Within r²SCAN+rVV10 with HSE06 band edges + a hydrogenic model with r²SCAN's band mass, a Ge-for-Sb substitution in zinc-blende gallium(III) antimonide (under the most favourable growth conditions for the dopant, Δμ_Ge = 0 eV and Δμ_Sb = -0.42 eV relative to the elemental phases) (remark: an unsure finite-size correction; not checked against measurements) is found to have a formation energy E_f of the defect with charge 0 for a Fermi level at the top of the valence band of 0.35 eV.
Within r2SCAN, an In atom (bonded to 5 O; to 6 O without the defect; 3.22 Å from the defect) at interstitial H (charge -1; as H on metal; nearest metals In at 1.8 Å, In at 2.3 Å, In at 2.5 Å, In at 2.5 Å and In at 3.2 Å) in a-In2O3 (remark: such values missed their lab check, which had only other elements; a learned potential made the glass; usually not the lowest form at this charge) is found to have a ¹¹⁵In quadrupolar coupling constant C_Q of 192 MHz and an EFG tensor asymmetry of 0.35.